When CNi3Zn (#221) (under biaxial strain of +0.8% in the (001) plane) is calculated with DFT (PBEsol), the volume per atom is 10.4 Å³ per atom.

We ran SCAN0 on CsLiZrF6 (P312) and found that its volume per atom is 18.2 Å³ per atom.